Calculated properties

Compound	Space group	System	Theory	Remark	Result
ordered Ge0.2Si0.8C	Imm2	using the SnSi4C5 cell parameters	HSE	-	calculated smallest direct gap 2.267 eV
Co2NiSi3P6	C2	-1.2% biaxial strain in the (010) plane	r²SCAN	-	average volume per atom 16.4 A^3/atom
Al3NAs2	I-4m2	-1.5% [110] uniaxial strain	GGA-PBEsol	doubtful: the gap is so narrow that the bands may be crossed or inverted	calculated smallest direct gap 0.082 eV
LaMn2Ge2N	Cmmm	-	HSE	-	calculated bandgap 0.00 eV
SrLaPd6Au4	Immm	-	MACE-MPA-0 (machine-learned potential)	-	transverse acoustic velocity v_T in polycrystalline form 1.933 km/s; θ_D from the mean sound velocity 237.0 K
Mg4GaSn	P4/mmm	-	DFT-LDA	doubtful: it includes the strain energy of another functional's geometry	formation energy per atom -0.15 eV per atom
VInO2	R-3m	-	HISS	-	average volume per atom 12.8 A^3/atom
β-indium monoselenide	P6_3/mmc	-	r2SCAN+D3(BJ)	-	min. optical phonon freq. at Γ (imag. as negative) 16.85 cm^-1